{"formula": "HgMnBr3", "sg": "#12", "xc": "r²SCAN+U+rVV10", "net magnetic moment μ [μB/atom]": 0.00}